Crystal; Symmetry; Theory; Result
CsNbOBr₄; C2; r2SCAN+rVV10; mean electron effective mass 3.60 electron masses
CeVF₆; C2/m; HSE06; calculated least direct gap 2.94 eV
Pd₂RhSe₂; Ibam; HSE06; calculated band gap 0.00 eV
Cs₂RbLuF₆; Fm3̄m; r2SCAN; formation energy -3.56 eV per atom